First-principles data

rev-vdW-DF2//r2SCAN+rVV10 run on initially bare wurtzite ZnO(10-10), after adsorbing 1.5 H per nm², removal of one surface atom as H2O(g), 1.34 nm² cell (remark: not checked against measurements; an upper bound) finished: lowest-energy removal cost among the sites examined, any ligands taken off the surface = 0.90 eV